1. BaPd4As3 (space group P4/mmm): r2SCAN meta-GGA resistivity times mean free path along worst axis 67.7 ×10⁻¹⁶ Ω m²
2. ZrSn2 (space group Fddd): r2SCAN meta-GGA resistivity times mean free path along worst axis 19.3 ×10⁻¹⁶ Ω m²
3. monoclinic Zr6P2N (space group #12): r2SCAN meta-GGA resistivity times mean free path along worst axis 36.6 ×10⁻¹⁶ Ω m²
4. rhombohedral Ta3V3Sb2 (tantalum vanadium antimonide) (space group #155): r2SCAN meta-GGA resistivity times mean free path along worst axis 36.8 ×10⁻¹⁶ Ω m²
5. rhombohedral germanium arsenide (GeAs) (space group #160): r2SCAN+rVV10 resistivity times mean free path along worst axis 892 ×10⁻¹⁶ Ω m²
6. tetragonal Y2Pd8As (yttrium palladium arsenide) (space group #123): r2SCAN meta-GGA resistivity times mean free path along worst axis 76.0 ×10⁻¹⁶ Ω m²
7. tetragonal La4ScZn5 intermetallic (space group #123): r2SCAN meta-GGA resistivity times mean free path along worst axis 50.5 ×10⁻¹⁶ Ω m², spin polarisation of current -12 %
8. Zn2GaAl3 (space group P63/mmc): r2SCAN meta-GGA resistivity times mean free path along worst axis 10.7 ×10⁻¹⁶ Ω m²
9. tetragonal Y4ScSe4 (yttrium scandium selenide) (space group #87): r2SCAN meta-GGA resistivity times mean free path along worst axis 24.5 ×10⁻¹⁶ Ω m²
10. monoclinic Ca2Cu intermetallic (space group #12): r2SCAN meta-GGA resistivity times mean free path along worst axis 25.0 ×10⁻¹⁶ Ω m²
11. monoclinic ScZrMo2C3 (scandium zirconium molybdenum carbide) (space group #8): r2SCAN meta-GGA resistivity times mean free path along worst axis 20.4 ×10⁻¹⁶ Ω m²
12. orthorhombic Sr3Au4In intermetallic (space group #71): r2SCAN meta-GGA resistivity times mean free path along worst axis 43.2 ×10⁻¹⁶ Ω m²
13. tetragonal NbPd2Pt5 intermetallic (space group #139): r2SCAN meta-GGA resistivity times mean free path along worst axis 19.2 ×10⁻¹⁶ Ω m²
14. tetragonal Zr2CuAg intermetallic (space group #99): r2SCAN meta-GGA resistivity times mean free path along worst axis 15.2 ×10⁻¹⁶ Ω m²
15. tetragonal TiNbZn2 intermetallic (space group #123): r2SCAN meta-GGA resistivity times mean free path along worst axis 21.4 ×10⁻¹⁶ Ω m²
16. tetragonal ordered Mg7In0.5Ga0.5 (space group #123): r2SCAN meta-GGA resistivity times mean free path along worst axis 10.6 ×10⁻¹⁶ Ω m²